At the r²SCAN level, cubic TaRhSn (space group F-43m) shows a lattice thermal conductivity in its best direction at 300 K by the Boltzmann equation in r2SCAN of 19.12 W/(m K). At the r²SCAN level, orthorhombic MoGaGe (space group Fdd2) shows a bulk modulus of 173 GPa. According to r²SCAN, cubic RhCuGa2 (space group Fm-3m) has a density of 9.46 g/cm³, an energy above competing phases of 146 meV/atom, a cohesive energy of 4.08 eV/atom and a states at Fermi level of 0.37 per eV per atom. According to an independent-particle absorption spectrum (r²SCAN, shifted to G0W0's gap), hexagonal Ca3SbBO3 (space group P63/mmc) (gap: G0W0, wavelength: 589, thickness: 500) has a calculated height of the onset of absorption above the band gap of 0.22 eV, a refractive index at 589 nm of 2.28 and a birefringence at 589 nm of 0.075. According to r²SCAN, cubic Zr4Re2N (space group Fd-3m) has a net magnetic moment of 0.00 μB per atom. According to r²SCAN, tetragonal Ce3Ta2N6 (space group I4/mmm) has a formation energy of -1.62 eV per atom. According to r²SCAN+rVV10, tetragonal Pd8Ge (space group I4/mmm) has a shear modulus of 34 GPa and a Young's modulus of 97 GPa. At the HSE06 with spin-orbit coupling where it matters, over all directions level, SbSiTe3 (space group R-3) shows a mean electron effective mass of 0.15 electron masses.